Computed values

DFT-HSE06 run on tetragonal AgAuS₄SiZn (I-4, #82) finished: lattice constant a = 5.299 Å, lattice constant c = 11.84 Å, density = 5.258 g/cm³, mean distance to the nearest neighbour = 2.268 Å, shortest distance from S to its first shell of neighbours = 2.140 Å, longest distance from S to its first shell of neighbours = 2.551 Å
DFT-r2SCAN run on tetragonal Cu₃SbTe₄ (I-42m, #121) finished: lattice constant a = 6.078 Å, lattice constant c = 12.09 Å, density = 6.120 g/cm³, mean distance to the nearest neighbour = 2.596 Å
DFT-PBEsol run on MgSn2As2 (Cmc21), +2% uniaxial strain along [100] finished: lattice constant a = 4.505 Å, lattice constant b = 16.00 Å, lattice constant c = 6.645 Å, density = 5.706 g/cm³, mean distance to the nearest neighbour = 2.772 Å, shortest distance from As to its first shell of neighbours = 2.692 Å
DFT-r2SCAN run on rhombohedral CN₄Nb₅ (R-3m, #166), at 10 GPa finished: lattice constant a = 3.105 Å, lattice constant c = 37.89 Å, density = 8.385 g/cm³, mean distance to the nearest neighbour = 2.177 Å, shortest distance from Nb to its first shell of neighbours = 2.161 Å, longest distance from Nb to its first shell of neighbours = 2.251 Å
DFT-r2SCAN run on ilmenite-type CuO₃V (R-3, #148), +3% uniaxial strain along [0001] finished: lattice constant a = 4.903 Å, lattice constant c = 14.48 Å, density = 5.369 g/cm³, mean distance to the nearest neighbour = 1.830 Å, shortest distance from O to its first shell of neighbours = 1.777 Å, longest distance from O to its first shell of neighbours = 2.263 Å
DFT-PBEsol run on cubic Co₃NRh (Pm-3m, #221) finished: lattice constant a = 3.729 Å, density = 9.404 g/cm³, mean distance to the nearest neighbour = 2.019 Å
DFT-HSE06 run on rhombohedral Bi₂CaO₆Ti (R3, #146) finished: lattice constant a = 5.786 Å, lattice constant c = 14.68 Å, density = 7.046 g/cm³, mean distance to the nearest neighbour = 2.065 Å, shortest distance from O to its first shell of neighbours = 1.883 Å, longest distance from O to its first shell of neighbours = 2.421 Å
DFT-HSE06 run on Na2TlPO4 (I-42m) finished: lattice constant a = 5.618 Å, lattice constant c = 7.479 Å, density = 4.859 g/cm³, mean distance to the nearest neighbour = 1.905 Å
DFT-r2SCAN run on tetragonal AlCu₃Te₄ (I-42m, #121), -1% uniaxial strain along [001] finished: lattice constant a = 5.933 Å, lattice constant c = 11.87 Å, density = 5.785 g/cm³, mean distance to the nearest neighbour = 2.558 Å, shortest distance from Te to its first shell of neighbours = 2.547 Å, longest distance from Te to its first shell of neighbours = 2.633 Å
DFT-r2SCAN run on trigonal AgCuF₆ (P312, #149) finished: lattice constant a = 4.865 Å, density = 4.926 g/cm³, mean distance to the nearest neighbour = 1.904 Å
r2SCAN+D3(BJ) run on thiourea (CH₄N₂S) phase VI, at 1 GPa finished: lattice constant a = 6.923 Å, lattice constant b = 24.61 Å, lattice constant c = 5.490 Å, density = 1.621 g/cm³, mean distance to the nearest neighbour = 1.140 Å, shortest distance from S to its first shell of neighbours = 1.707 Å
r2SCAN+rVV10 run on rhombohedral F₂NiPt (R-3m, #166), +1.2% biaxial strain in the (0001) plane finished: lattice constant a = 2.781 Å, lattice constant c = 25.64 Å, density = 8.462 g/cm³, mean distance to the nearest neighbour = 2.168 Å, shortest distance from F to its first shell of neighbours = 1.964 Å, longest distance from F to its first shell of neighbours = 1.964 Å